DFT results

SCAN run on Y2ScAlO6 (P4/mmm, no. 123), at the lattice parameters of La2ScAlO6 finished: effective mass of electrons = 0.54 m0